DFT results

K2SnH6 (Fm-3m, cubic) / G0W0 from r2SCAN (with r2SCAN's spin-orbit coupling added) / theoretical min. direct gap (G0W0, incl. SOC): 3.94 eV / theoretical difference between the direct and fundamental band gaps (G0W0+SOC): 0.44 eV
GaGeSe (R-3m, rhombohedral) / G0W0 from r2SCAN (with r2SCAN's spin-orbit coupling added) / theoretical min. direct gap (G0W0, incl. SOC): 1.26 eV / theoretical difference between the direct and fundamental band gaps (G0W0+SOC): 0.00 eV
Zn(NH3)CN2 (P212121) / G0W0 from r2SCAN (with r2SCAN's spin-orbit coupling added) / theoretical min. direct gap (G0W0, incl. SOC): 5.68 eV / theoretical difference between the direct and fundamental band gaps (G0W0+SOC): 0.05 eV
antimony sulfobromide (SbSBr) (Pnma, orthorhombic) / G0W0 from r2SCAN (with r2SCAN's spin-orbit coupling added) / theoretical min. direct gap (G0W0, incl. SOC): 2.72 eV / theoretical difference between the direct and fundamental band gaps (G0W0+SOC): 0.17 eV
Cs2RbKI4 (P4/mmm, tetragonal) / G0W0 from r2SCAN (with r2SCAN's spin-orbit coupling added) / theoretical min. direct gap (G0W0, incl. SOC): 5.87 eV / theoretical difference between the direct and fundamental band gaps (G0W0+SOC): 0.00 eV
RbSbO2 (C2/c, monoclinic) / G0W0 from r2SCAN (with r2SCAN's spin-orbit coupling added) / theoretical min. direct gap (G0W0, incl. SOC): 4.16 eV / theoretical difference between the direct and fundamental band gaps (G0W0+SOC): 0.00 eV
BaHBr (P4/nmm) / G0W0 from r2SCAN (with r2SCAN's spin-orbit coupling added) / theoretical min. direct gap (G0W0, incl. SOC): 5.22 eV / theoretical difference between the direct and fundamental band gaps (G0W0+SOC): 0.00 eV
MgAl2Se4 spinel / G0W0 from r2SCAN (with r2SCAN's spin-orbit coupling added) / theoretical min. direct gap (G0W0, incl. SOC): 3.17 eV / theoretical difference between the direct and fundamental band gaps (G0W0+SOC): 0.02 eV